According to r²SCAN+rVV10, amorphous Sb35Ge25Se40 (remark: a learned potential made the glass; this method failed its lab check; its conductivities tend to be low) has a Allen-Feldman thermal conductivity (100 K) of 0.150 W/(m K), a Allen-Feldman thermal conductivity (150 K) of 0.158 W/(m K), a Allen-Feldman thermal conductivity (200 K) of 0.161 W/(m K), a Allen-Feldman thermal conductivity (250 K) of 0.163 W/(m K), a Allen-Feldman thermal conductivity (400 K) of 0.164 W/(m K) and a Allen-Feldman thermal conductivity (500 K) of 0.165 W/(m K).
At the r²SCAN+rVV10 level, an amorphous solid of 100.0% C by atoms, at 2.8 g/cm³ (remark: a learned potential made the glass; this method failed its lab check; its conductivities tend to be low) shows a Allen-Feldman thermal conductivity at 300 K of 2.03 W/(m K) and a thermal diffusivity at 300 K of 1.04 mm²/s.